Within GGA-PBE, Hf3ZrO8 [I-42m] is found to have a calculated Eg of 4.46 eV.
LaIr2 [Fd-3m] (-3% biaxial strain in the (001) plane) was studied in GGA-PBE, where its DOS near EF (about ±0.2 eV) equals 0.573 states/eV per atom, its energy relative to the unstrained structure equals 27.03 meV/atom and its avg. in-plane stress (+ = tension) equals -7.718 GPa.
Within GGA-PBE, NaCuB2Te4 [I422] is found to have a cell volume per atom of 23.4 A^3/atom.
HfPtCl6 [P312] (at 3 GPa) was studied in GGA-PBE, where its calculated Eg equals 0.00 eV.
Ti2TaCo3 [P4/mmm] was studied in DFT-LDA, where its cell volume per atom equals 12.5 A^3/atom.
Within GW (G₀W₀@PBE), BiBr [C2/m] (remark: doubtful: the step to a band edge, which was taken from another method's bands, may not hold here) is found to have a calculated minimum vertical band gap of 1.426 eV.
WPF [P-6m2] was studied in rev-vdW-DF2, where its DOS near EF (about ±0.2 eV) equals 0.928 states/eV per atom.
CaS3 [Pmm2] was studied in GGA-PBEsol, where its enthalpy of formation equals -0.93 eV atom⁻¹.
Within GGA-PBEsol, Ir2PtCoSi4 [Pm] is found to have a DOS near EF (about ±0.2 eV) of 0.265 states/eV per atom.
Within GFN1-xTB (tight binding), ordered WS0.5Se1.5 [P3m1] (-1.5% uniaxial strain along [1-100]) is found to have an energy relative to the unstrained structure of 2.453 meV/atom and a uniaxial stress (tension positive) of -2.911 GPa.
In the lab, unstrained Se (grey (trigonal), P3121) shows a band gap of 1.8 eV. trigonal Se [P3221] (+1.6% uniaxial strain along [11-20]) was studied in WC, where its calculated Eg equals 0.46 eV.
HfSi5N8 [I-4] was studied in LAK, where its conduction-band effective mass equals 0.83 m₀.
ordered W0.5Mo0.5S2 [Pmma] (at 4 GPa) was studied in PBE+D3(BJ), where its hole effective mass (harmonic mean over directions) equals 0.574 m₀.
Within PET-OMAD-S (machine-learned potential), In3AlSb4 [Cm] (Cm order with 42% unlike pairs) is found to have a cell volume per atom of 33.1 A^3/atom.
Within GGA-PBE, Sn2Pb3Si3 [Pm] (at 3 GPa) is found to have a DOS near EF (about ±0.2 eV) of 0.377 states/eV per atom.
Within GFN1-xTB (tight binding), GeSi2N4 [P21/m] (-1% uniaxial strain along [010]) is found to have a conduction-band effective mass of 0.98 m₀.